Calculated properties

Formula & Case & Functional & Remark & Result \\
\hline
a bilayer of GaSe-type Ga2SSe (Se-Ga-Ga-S from the bottom) on GaS with its upper layer shifted 5/12 of the cell's long diagonal from AbbA AbbA stacking & sites lettered from the bottom, anions in capitals, strained to a common lattice, AbbA BccB is at 1/3 & r2SCAN+rVV10 & not checked against measurements & energy difference ΔE from the AbbA BccB stacking order 6.60 meV per unit cell; spacing of the atomic planes bounding the van der Waals gap 3.337 angstrom; potential step (top vacuum minus bottom vacuum) -219.8 mV \\
bilayer GaS (parallel orientation) at sliding coordinate 0.5 (0 = AbbA BccB, 1 = AbbA CaaC) & at -4% biaxial strain, sites lettered from the bottom, anions in capitals & HSE06-D3(BJ) on r2SCAN+rVV10 geometries & not checked against measurements; sensitive to the layer spacing, which this method didn't relax & energy difference ΔE from the AbbA BccB stacking order 15.44 meV per unit cell \\